m-HfO2, substitutional Cr impurity at the Hf site (Cr_Hf), net magnetization 3 μB (q = -1), 4 μB (q = -2); DFT (r2SCAN) (remark: the host also self-traps holes; such energies were too low in their lab check); vertical luminescence energy for valence-band hole capture, initial defect charge -2: 2.03 eV